DFT results

Pca2_1 ZrO₂ (010) slab in vacuum (6 cation layers), polar axis [001], 2 added O (peroxo) per side per 27 Å² cell by r2SCAN+rVV10 (remark: not checked against measurements) => avg. bond length of surface O (CN = 4) 2.19 Å, average Bader charge on surface O atoms bonded to 4 cations -1.35 e, mean bond length of peroxide O bound to 1 cation (at the surface) 1.97 Å, mean Bader charge of peroxide O bound to 1 cation (at the surface) -0.59 e, mean bond length of peroxide O bound to 2 cations (at the surface) 2.15 Å, mean Bader charge of peroxide O bound to 2 cations (at the surface) -0.65 e
isolated slab with 5 metal-atom layers built from bulk P21/c HfO₂ in the (111) orientation, adsorbate density 4 HF/49 Å² on each face by r2SCAN+rVV10 (remark: not checked against measurements) => avg. bond length of surface O (CN = 4) 2.18 Å, average Bader charge on surface O atoms bonded to 4 cations -1.34 e, mean bond distance from surface OH to its 2 neighbouring cations 2.12 Å, mean Bader charge qB of surface OH species shared by 2 metal centres -0.64 e, mean bond distance from surface OH to its 3 neighbouring cations 2.25 Å, mean Bader charge qB of surface OH species shared by 3 metal centres -0.67 e